Compound  Symmetry  Case  Theory  Remark  Result
Ag3KSe2  C2/m  +3% biaxial strain in the (010) plane, other dimensions held  r2SCAN  -  calculated Eg (direct) 0.297 eV
Co3GeSi4  R3  -  PBEsol  -  volume per atom 12.0 Å3/atom
AlIn6Sb5As2  R3m  -  PBEsol  -  volume per atom 32.0 Å3/atom
SnBa3O4  -  two-dimensional (2D) nanosheet, +2% uniaxial strain along a shortest lattice vector  PBEsol  doubtful  ionization energy 3.60 eV